Task: estimate the RPBE result for VNbO₄ (I4₁md) (↑↓↑↓ spin stacking of (001) planes) (remark: doubtful: it includes the strain energy of another functional's geometry).
Answer: energy relative to the ferromagnetic start 119.3 meV per V atom

Task: estimate the r²SCAN result for BaVSe₃ (P6₃/mmc) (treated as non-magnetic) (remark: doubtful: it includes the strain energy of another functional's geometry).
Answer: energy relative to the ferromagnetic start 281.2 meV per V atom

Q: What does GGA-PBE give for WVO4 (Pmma) (no spin) (remark: doubtful)?
A: The energy relative to the ferromagnetic start is 166.0 meV per V atom.

Q: What does GGA-PBE give for cubic perovskite PbVO₃ (↑↓↑↓ spin stacking of (001) planes) (remark: doubtful)?
A: The energy relative to the ferromagnetic start is -0.47 meV per V atom.